Calculated properties

[MACE-MPA-0 (machine-learned potential)] orthorhombic InN₆Sc₅ (Cmmm), under biaxial strain of -2% in the (001) plane: energy relative to the unstrained cell = 12.95 meV/atom, mean in-plane stress, positive in tension = -9.380 GPa
[GGA-PBEsol] monoclinic GeHfN₈Si₄ (Pm), under biaxial strain of +1.2% in the (001) plane: energy relative to the unstrained cell = 3.564 meV/atom, mean in-plane stress, positive in tension = 4.016 GPa
[GGA-PBEsol] zinc blende aluminum arsenide, +2% (111) biaxial strain, out-of-plane dimension fixed: energy relative to the unstrained cell = 9.737 meV/atom, mean in-plane stress, positive in tension = 3.278 GPa
[r²SCAN] orthorhombic strontium pyroniobate (Cmc2₁), under biaxial strain of -1% in the (100) plane: energy relative to the unstrained cell = 1.694 meV/atom, mean in-plane stress, positive in tension = -1.682 GPa
[PET-OMAD-S (machine-learned potential)] monoclinic MgO₆Si₂Zn (Cm), under biaxial strain of +1% in the (100) plane: energy relative to the unstrained cell = 1.842 meV/atom, mean in-plane stress, positive in tension = 2.839 GPa
[SevenNet-0+D3(BJ) (machine-learned potential)] Ga2TeSe (R3m), +2% biaxial strain in the (0001) plane: energy relative to the unstrained cell = 4.846 meV/atom, mean in-plane stress, positive in tension = 1.405 GPa
[GGA-PBE] Ba2TiSnO6 (Fm-3m), +1.6% biaxial strain in the (001) plane: energy relative to the unstrained cell = 6.135 meV/atom, mean in-plane stress, positive in tension = 4.240 GPa
[GGA-PBEsol] monoclinic lithium hafnate (C2/m), under biaxial strain of +2% in the (001) plane: energy relative to the unstrained cell = 8.335 meV/atom, mean in-plane stress, positive in tension = 6.046 GPa
[PET-OMat-S (machine-learned potential)] cubic strontium titanate, uniaxial [111] strain of +2.4%, laterally clamped: energy relative to the unstrained cell = 6.698 meV/atom, uniaxial stress, positive in tension = 7.101 GPa
[GGA-PBEsol] wurtzite GaN (P63mc), -1.5% uniaxial strain along [0001]: energy relative to the unstrained cell = 3.151 meV/atom
[WC] cubic spinel zinc indate, uniaxial [001] strain of +2.4%, laterally clamped: energy relative to the unstrained cell = 4.676 meV/atom, uniaxial stress, positive in tension = 4.803 GPa
[PET-MAD-S 1.6+D3(BJ) (machine-learned potential)] monoclinic GeMg₂N₄Si (Pc), uniaxial [100] strain of +1.6%: energy relative to the unstrained cell = 2.370 meV/atom, uniaxial stress, positive in tension = 4.381 GPa
[GGA-PBEsol] monoclinic GeSi₆Sn₅ (Cm), +6.75% [010]/[001] shear strain: energy relative to the unstrained cell = 8.648 meV/atom, shear stress = 1.486 GPa
[SevenNet-0 (machine-learned potential)] EuPdPtAs2 (P4/nmm), -1.5% biaxial strain in the (001) plane: energy relative to the unstrained cell = 1.817 meV/atom, mean in-plane stress, positive in tension = -1.017 GPa
[GGA-PBEsol] orthorhombic AuCu₄Pd₃ (Pmm2), uniaxial [001] strain of -3%, laterally clamped: energy relative to the unstrained cell = 12.87 meV/atom
[r2SCAN+D3(BJ)] NaSr2LaTi4O12 (P-42m), +1.6% biaxial strain in the (001) plane, other dimensions held: energy relative to the unstrained cell = 7.657 meV/atom, mean in-plane stress, positive in tension = 6.377 GPa
[PET-OMat-S (machine-learned potential)] monoclinic CoNiPt₂ (Cm), uniaxial [100] strain of -0.5%: energy relative to the unstrained cell = 0.251 meV/atom, uniaxial stress, positive in tension = -1.212 GPa
[Stillinger-Weber (force field)] Zn5SSe2Te2 (R3m), +1.2% uniaxial strain along [11-20]: energy relative to the unstrained cell = 1.165 meV/atom, uniaxial stress, positive in tension = 1.233 GPa
[r²SCAN] rhombohedral GaLaO₃ (R3̄c), under biaxial strain of +2.4% in the (0001) plane: energy relative to the unstrained cell = 15.99 meV/atom, mean in-plane stress, positive in tension = 8.773 GPa
[PET-OMat-S (machine-learned potential)] zircon-type hafnium silicate, +1.12% [100]/[001] shear strain: energy relative to the unstrained cell = 0.488 meV/atom, shear stress = 1.242 GPa
[MACE-MPA-0 (machine-learned potential)] rhombohedral Mn₃NSn (R3̄m), under biaxial strain of +1.6% in the (0001) plane (remark: doubtful): energy relative to the unstrained cell = 3.590 meV/atom, mean in-plane stress, positive in tension = 2.863 GPa
[r²SCAN] tetragonal Br₅LiNa₄ (I4/mmm), uniaxial [001] strain of -0.5%: energy relative to the unstrained cell = 0.090 meV/atom, uniaxial stress, positive in tension = -0.228 GPa
[GGA-PBEsol] trigonal Al₂AsSb (P3m1), under biaxial strain of -3% in the (0001) plane: energy relative to the unstrained cell = 20.51 meV/atom, mean in-plane stress, positive in tension = -4.402 GPa
[r²SCAN] InGaP2 (Pmn21), -2.25% biaxial strain in the (001) plane: energy relative to the unstrained cell = 8.906 meV/atom, mean in-plane stress, positive in tension = -2.853 GPa
[GFN1-xTB (tight binding)] zinc blende boron phosphide (F4̄3m), under biaxial strain of +1.2% in the (110) plane: energy relative to the unstrained cell = 4.208 meV/atom, mean in-plane stress, positive in tension = 4.601 GPa
[PET-MAD-S 1.6 (machine-learned potential)] trirutile-type lithium hexafluorotitanate, under biaxial strain of -3% in the (001) plane: energy relative to the unstrained cell = 7.844 meV/atom, mean in-plane stress, positive in tension = -4.181 GPa
[MACE-MPA-0 (machine-learned potential)] CuCo4AlSe8 (F-43m), -1.5% uniaxial strain along [111], other dimensions held: energy relative to the unstrained cell = 1.965 meV/atom, uniaxial stress, positive in tension = -2.286 GPa
[MACE-MPA-0 (machine-learned potential)] TaNbAsP (P3m1), +2.4% shear strain between [11-20] and [0001]: energy relative to the unstrained cell = 4.163 meV/atom, shear stress = 3.404 GPa
[GGA-PBEsol] monoclinic Ge₃N₈Si₃ (Pm), +1.6% (010) biaxial strain, out-of-plane dimension fixed: energy relative to the unstrained cell = 8.944 meV/atom, mean in-plane stress, positive in tension = 7.870 GPa
[MEAM (force field)] α-yttrium, uniaxial [112̄0] strain of -1.5%: energy relative to the unstrained cell = 1.498 meV/atom, uniaxial stress, positive in tension = -0.975 GPa
[PET-OMat-S (machine-learned potential)] Zn3InAlO6 (R3m), +1% biaxial strain in the (0001) plane: energy relative to the unstrained cell = 1.808 meV/atom, mean in-plane stress, positive in tension = 2.352 GPa
[RPBE] hexagonal La2O2S (P-3m1), +1.5% biaxial strain in the (0001) plane, other dimensions held: energy relative to the unstrained cell = 5.456 meV/atom, mean in-plane stress, positive in tension = 2.803 GPa